Computed values

Mg3Sb (Pm-3m) was studied in PBEsol (remark: doubtful), where its mean Fermi velocity equals 8.728 10⁵ m/s.
NbSiCSn (P3m1) was studied in PBE (remark: doubtful), where its mean Fermi velocity equals 2.873 10⁵ m/s.
In2NSb (P-4m2) was studied in PW91, where its mean Fermi velocity equals 5.251 10⁵ m/s.
Within PBEsol, ordered Hf0.5Zr0.5N (P-6m2) (-1.6% uniaxial strain along [1-100]) (remark: doubtful) is found to have a mean Fermi velocity of 4.815 10⁵ m/s.
Within PBEsol+SOC, ordered Ta0.5Nb0.5P (P-6m2) (+2.25% biaxial strain in the (0001) plane) is found to have a mean Fermi velocity of 3.253 10⁵ m/s.
Within PBE, β-CoAl (remark: doubtful) is found to have a mean Fermi velocity of 2.873 10⁵ m/s.
simple cubic Sb was studied in PBEsol, where its mean Fermi velocity equals 16.21 10⁵ m/s.
Within PBEsol, Cu2CoAg (Pmmm) (remark: doubtful) is found to have a mean Fermi velocity of 2.502 10⁵ m/s.
Within PBEsol, ZrN (P6_3/mmc) (-3% uniaxial strain along [1-100]) (remark: doubtful) is found to have a mean Fermi velocity of 4.717 10⁵ m/s.
Al2Cu (P-3m1) (+2.4% biaxial strain in the (0001) plane) was studied in PBE (remark: doubtful), where its mean Fermi velocity equals 9.772 10⁵ m/s and its energy relative to the unstrained cell equals 9.271 meV/atom.
Within LDA, Bi2Zn (I4/mmm) (remark: doubtful) is found to have a mean Fermi velocity of 9.936 10⁵ m/s.
Within PBEsol, hcp Ag (P6_3/mmc) (started as hcp) (remark: doubtful) is found to have a mean Fermi velocity of 12.89 10⁵ m/s.